Calculated properties

[HSE06 + spin-orbit coupling] rhombohedral Cu₃VTeS₃ in R3m, valence-band holes: Seebeck coefficient (1e+18 cm⁻³ doping, 300 K) = 420 μV/K, Seebeck coefficient (1e+19 cm⁻³ doping, 300 K) = 228 μV/K, Seebeck coefficient (1e+20 cm⁻³ doping, 300 K) = 84 μV/K, Seebeck coefficient (1e+21 cm⁻³ doping, 300 K) = 47 μV/K